According to PBEsol + dilute-defect thermodynamics, an Au vacancy defect in purple plague (space group Fm-3m) (remark: the same calculation in r2SCAN missed its lab check on diffusion in compounds) has an effective (Arrhenius) formation energy at 300 °C (stoichiometric crystal) of 1.95 eV, an effective (Arrhenius) formation energy at 300 °C (0.2 at.% excess Al) of 1.08 eV and an effective (Arrhenius) formation energy at 300 °C (0.2 at.% excess Au) of 2.85 eV. According to PBEsol + dilute-defect thermodynamics, a Pt antisite on the Al site in Pt2Al3 (space group P-3m1) (site of multiplicity 2 and symmetry 3m.) (remark: not checked against measurements) has an effective (Arrhenius) formation energy at 300 °C (stoichiometric crystal) of 2.56 eV, an effective (Arrhenius) formation energy at 300 °C (0.2 at.% excess Al) of 4.24 eV and an effective (Arrhenius) formation energy at 300 °C (0.2 at.% excess Pt) of 0.54 eV. According to RPBE + dilute-defect thermodynamics, a Ca self-interstitial in calcium disilicide (space group R-3m) (in an open site, not as a dumbbell, lowest such form found) (remark: not checked against measurements) has an effective (Arrhenius) formation energy at 300 °C (stoichiometric crystal) of 3.73 eV, an effective (Arrhenius) formation energy at 300 °C (0.2 at.% excess Ca) of 2.11 eV and an effective (Arrhenius) formation energy at 300 °C (0.2 at.% excess Si) of 4.54 eV. According to r2SCAN + dilute-defect thermodynamics, Si on Zr's site in ZrSi2 (space group Cmcm) (remark: not checked against measurements) has an effective (Arrhenius) formation energy at 300 °C (stoichiometric crystal) of 1.81 eV, an effective (Arrhenius) formation energy at 300 °C (0.2 at.% excess Si) of 0.15 eV and an effective (Arrhenius) formation energy at 300 °C (0.2 at.% excess Zr) of 5.10 eV. According to r2SCAN + dilute-defect thermodynamics, a Nb vacancy defect in niobium disilicide (space group P6_222) (remark: this method missed its lab check on diffusion in compounds) has an effective (Arrhenius) formation energy at 300 °C (stoichiometric crystal) of 2.41 eV, an effective (Arrhenius) formation energy at 300 °C (0.2 at.% excess Nb) of 4.77 eV and an effective (Arrhenius) formation energy at 300 °C (0.2 at.% excess Si) of 0.18 eV. According to RPBE + dilute-defect thermodynamics, a Si self-interstitial in vanadium disilicide (space group P6_222) (in an open site, not as a dumbbell, lowest such form found) (remark: not checked against measurements) has an effective (Arrhenius) formation energy at 300 °C (stoichiometric crystal) of 4.33 eV, an effective (Arrhenius) formation energy at 300 °C (0.2 at.% excess Si) of 3.38 eV and an effective (Arrhenius) formation energy at 300 °C (0.2 at.% excess V) of 4.97 eV. At the PBEsol + dilute-defect thermodynamics level, a Si antisite on the Mo site in pentamolybdenum trisilicide (space group I4/mcm) (site of multiplicity 4 and symmetry -42m) (remark: not checked against measurements) shows an effective (Arrhenius) formation energy at 300 °C (stoichiometric crystal) of 1.38 eV, an effective (Arrhenius) formation energy at 300 °C (0.2 at.% excess Mo) of 2.70 eV and an effective (Arrhenius) formation energy at 300 °C (0.2 at.% excess Si) of 0.00 eV. According to r2SCAN + dilute-defect thermodynamics, a Nb antisite on the Al site in niobium trialuminide (space group I4/mmm) (site of multiplicity 2 and symmetry 4/mmm, D022 structure) (remark: not checked against measurements) has an effective (Arrhenius) formation energy at 300 °C (stoichiometric crystal) of 1.86 eV, an effective (Arrhenius) formation energy at 300 °C (0.2 at.% excess Al) of 4.35 eV and an effective (Arrhenius) formation energy at 300 °C (0.2 at.% excess Nb) of 0.00 eV. According to r2SCAN + dilute-defect thermodynamics, an Al self-interstitial in Al2Lu (space group Fd-3m) (Al-Al dumbbell on Al's site, oriented about ⟨10-1⟩) (remark: not checked against measurements) has an effective (Arrhenius) formation energy at 300 °C (stoichiometric crystal) of 4.28 eV, an effective (Arrhenius) formation energy at 300 °C (0.2 at.% excess Al) of 3.71 eV and an effective (Arrhenius) formation energy at 300 °C (0.2 at.% excess Lu) of 4.85 eV. At the r2SCAN + dilute-defect thermodynamics level, Si vacancy in RhSi (space group P213) (remark: this method missed its lab check on diffusion in compounds) shows an effective (Arrhenius) formation energy at 300 °C (stoichiometric crystal) of 1.14 eV, an effective (Arrhenius) formation energy at 300 °C (0.2 at.% excess Rh) of 0.06 eV and an effective (Arrhenius) formation energy at 300 °C (0.2 at.% excess Si) of 2.27 eV. At the PBEsol + dilute-defect thermodynamics level, Ni vacancy in NiSi2 (space group Fm-3m) (remark: the same calculation in r2SCAN missed its lab check on diffusion in compounds; which defect holds an off-stoichiometry is unsure) shows an effective (Arrhenius) formation energy at 300 °C (stoichiometric crystal) of 0.86 eV, an effective (Arrhenius) formation energy at 300 °C (0.2 at.% excess Ni) of 1.45 eV and an effective (Arrhenius) formation energy at 300 °C (0.2 at.% excess Si) of 0.02 eV. At the PBEsol + dilute-defect thermodynamics level, an Al vacancy defect in Ni2Al3 (space group P-3m1) (site of multiplicity 2 and symmetry 3m.) (remark: the same calculation in r2SCAN missed its lab check on diffusion in compounds) shows an effective (Arrhenius) formation energy at 300 °C (stoichiometric crystal) of 2.98 eV, an effective (Arrhenius) formation energy at 300 °C (0.2 at.% excess Al) of 3.20 eV and an effective (Arrhenius) formation energy at 300 °C (0.2 at.% excess Ni) of 2.63 eV. According to r2SCAN + dilute-defect thermodynamics, a W self-interstitial in pentatungsten trisilicide (space group I4/mcm) (in an open site, not as a dumbbell, lowest such form found) (remark: not checked against measurements) has an effective (Arrhenius) formation energy at 300 °C (stoichiometric crystal) of 5.99 eV, an effective (Arrhenius) formation energy at 300 °C (0.2 at.% excess Si) of 6.49 eV and an effective (Arrhenius) formation energy at 300 °C (0.2 at.% excess W) of 5.80 eV. According to PBEsol + dilute-defect thermodynamics, a Ta self-interstitial in tantalum trialuminide (space group I4/mmm) (Ta-Al dumbbell on Al's site, oriented about ⟨001⟩, D022 structure) (remark: not checked against measurements) has an effective (Arrhenius) formation energy at 300 °C (stoichiometric crystal) of 6.80 eV, an effective (Arrhenius) formation energy at 300 °C (0.2 at.% excess Al) of 8.09 eV and an effective (Arrhenius) formation energy at 300 °C (0.2 at.% excess Ta) of 5.83 eV. According to PBEsol + dilute-defect thermodynamics, a Ni antisite on the Si site in nickel monosilicide (space group Pnma) (remark: not checked against measurements) has an effective (Arrhenius) formation energy at 300 °C (stoichiometric crystal) of 1.72 eV, an effective (Arrhenius) formation energy at 300 °C (0.2 at.% excess Ni) of -0.01 eV and an effective (Arrhenius) formation energy at 300 °C (0.2 at.% excess Si) of 4.16 eV. At the PBEsol + dilute-defect thermodynamics level, a Si self-interstitial in lanthanum disilicide (space group I4_1/amd) (in an open site, not as a dumbbell, lowest such form found) (remark: not checked against measurements) shows an effective (Arrhenius) formation energy at 300 °C (stoichiometric crystal) of 2.29 eV, an effective (Arrhenius) formation energy at 300 °C (0.2 at.% excess La) of 3.32 eV and an effective (Arrhenius) formation energy at 300 °C (0.2 at.% excess Si) of 1.91 eV.